Calculated properties

| compound | system | theory | remark | log10 of the W(110)/SiO2 uptake rate ratio at 150 °C | log10 of the W(110)/SiO2 uptake rate ratio at 250 °C | log10 of the W(110)/SiO2 uptake rate ratio at 350 °C |
|---|---|---|---|---|---|---|
| clean W(110) compared with amorphous SiO2 with an OH density of 4.1 nm⁻² | initial uptake of tetraisopropoxohafnium with no inhibitor, precursor pressure of 10 Pa | transition-state theory on r2SCAN+rVV10 (no better than guessing on published processes) | this method missed its lab check on sticking probabilities; first steps on ideal surfaces, not a film's selectivity; one patch of a glass that a learned potential made; the slab has a lower form; this approach missed its lab check on selectivity; uptake on W(110) may be too high | 0.0 | 0.0 | 0.0 |